Within r²SCAN, Mg3In2Sn4 (space group C2/m) is found to have an interband part of Im ε(ω) at a photon energy of 3 eV of 9.0 and an interband part of Im ε(ω) at a photon energy of 5 eV of 1.6.
Within r²SCAN, Mg4AuIn (space group Pmmm) is found to have an interband part of Im ε(ω) at a photon energy of 0.5 eV of 59, an interband part of Im ε(ω) at a photon energy of 0.75 eV of 31, an interband part of Im ε(ω) at a photon energy of 1 eV of 23, an interband part of Im ε(ω) at a photon energy of 1.25 eV of 16, an interband part of Im ε(ω) at a photon energy of 1.5 eV of 17 and an interband part of Im ε(ω) at a photon energy of 2 eV of 26.
Within r²SCAN, Nb6AlSn (space group Pm-3) is found to have an interband part of Im ε(ω) at a photon energy of 3 eV of 21 and an interband part of Im ε(ω) at a photon energy of 5 eV of 10.
Sc4NiAu2Zn (space group R-3m) was studied in r²SCAN, where its interband part of Im ε(ω) at a photon energy of 0.5 eV equals 90, its interband part of Im ε(ω) at a photon energy of 0.75 eV equals 30, its interband part of Im ε(ω) at a photon energy of 1 eV equals 13, its interband part of Im ε(ω) at a photon energy of 1.25 eV equals 7.5, its interband part of Im ε(ω) at a photon energy of 1.5 eV equals 7.2 and its interband part of Im ε(ω) at a photon energy of 2 eV equals 9.5.
Ca2 Pd5 Sb1 Zn2 (space group P4/mbm) was studied in r²SCAN, where its interband part of Im ε(ω) at a photon energy of 3 eV equals 9.4 and its interband part of Im ε(ω) at a photon energy of 5 eV equals 6.2.
Within r²SCAN, FeNiIrZn (space group I-4m2) is found to have an interband part of Im ε(ω) at a photon energy of 0.5 eV of 14, an interband part of Im ε(ω) at a photon energy of 0.75 eV of 21, an interband part of Im ε(ω) at a photon energy of 1 eV of 25, an interband part of Im ε(ω) at a photon energy of 1.25 eV of 27, an interband part of Im ε(ω) at a photon energy of 1.5 eV of 28 and an interband part of Im ε(ω) at a photon energy of 2 eV of 28.
Within r²SCAN, Rh2InGe (space group Pmmn) is found to have an interband part of Im ε(ω) at a photon energy of 0.5 eV of 50, an interband part of Im ε(ω) at a photon energy of 0.75 eV of 39, an interband part of Im ε(ω) at a photon energy of 1 eV of 28, an interband part of Im ε(ω) at a photon energy of 1.25 eV of 20, an interband part of Im ε(ω) at a photon energy of 1.5 eV of 18 and an interband part of Im ε(ω) at a photon energy of 2 eV of 16.
Ni4 Si4 Zr3 (space group Immm) was studied in r²SCAN, where its interband part of Im ε(ω) at a photon energy of 0.5 eV equals 57, its interband part of Im ε(ω) at a photon energy of 0.75 eV equals 33, its interband part of Im ε(ω) at a photon energy of 1 eV equals 30, its interband part of Im ε(ω) at a photon energy of 1.25 eV equals 29, its interband part of Im ε(ω) at a photon energy of 1.5 eV equals 27 and its interband part of Im ε(ω) at a photon energy of 2 eV equals 19.
Mg2 Rh3 Sn2 (space group R3m) was studied in r²SCAN, where its interband part of Im ε(ω) at a photon energy of 3 eV equals 7.6 and its interband part of Im ε(ω) at a photon energy of 5 eV equals 7.2.
Ga4 Ir3 Ni1 Y2 (space group P-4m2) was studied in r²SCAN, where its interband part of Im ε(ω) at a photon energy of 0.5 eV equals 91, its interband part of Im ε(ω) at a photon energy of 0.75 eV equals 54, its interband part of Im ε(ω) at a photon energy of 1 eV equals 33, its interband part of Im ε(ω) at a photon energy of 1.25 eV equals 23, its interband part of Im ε(ω) at a photon energy of 1.5 eV equals 22 and its interband part of Im ε(ω) at a photon energy of 2 eV equals 18.
Ca1 In4 Rh1 (space group Pmma) was studied in r²SCAN, where its interband part of Im ε(ω) at a photon energy of 3 eV equals 13 and its interband part of Im ε(ω) at a photon energy of 5 eV equals 6.4.
Within r²SCAN, Sr2MgGeN (space group P4/mmm) is found to have an interband part of Im ε(ω) at a photon energy of 0.5 eV of 12, an interband part of Im ε(ω) at a photon energy of 0.75 eV of 10, an interband part of Im ε(ω) at a photon energy of 1 eV of 7.4, an interband part of Im ε(ω) at a photon energy of 1.25 eV of 3.8, an interband part of Im ε(ω) at a photon energy of 1.5 eV of 3.3 and an interband part of Im ε(ω) at a photon energy of 2 eV of 6.5.
ordered LaRh<sub>2</sub>Ge<sub>0.5</sub>Si<sub>1.5</sub> (space group P-4m2) was studied in r²SCAN, where its interband part of Im ε(ω) at a photon energy of 3 eV equals 11 and its interband part of Im ε(ω) at a photon energy of 5 eV equals 9.1.
Co1 Ti1 Zr1 (space group P2<sub>1</sub>/m) was studied in r²SCAN, where its interband part of Im ε(ω) at a photon energy of 0.5 eV equals 87, its interband part of Im ε(ω) at a photon energy of 0.75 eV equals 66, its interband part of Im ε(ω) at a photon energy of 1 eV equals 41, its interband part of Im ε(ω) at a photon energy of 1.25 eV equals 31, its interband part of Im ε(ω) at a photon energy of 1.5 eV equals 31 and its interband part of Im ε(ω) at a photon energy of 2 eV equals 22.
Ag1 Au2 Zn5 (space group I4/mmm) was studied in r²SCAN, where its interband part of Im ε(ω) at a photon energy of 0.5 eV equals 73, its interband part of Im ε(ω) at a photon energy of 0.75 eV equals 46, its interband part of Im ε(ω) at a photon energy of 1 eV equals 37, its interband part of Im ε(ω) at a photon energy of 1.25 eV equals 21, its interband part of Im ε(ω) at a photon energy of 1.5 eV equals 15 and its interband part of Im ε(ω) at a photon energy of 2 eV equals 16.
Pt1 Rh2 Te6 (space group P-31m) was studied in r²SCAN+rVV10, where its interband part of Im ε(ω) at a photon energy of 3 eV equals 13 and its interband part of Im ε(ω) at a photon energy of 5 eV equals 5.6.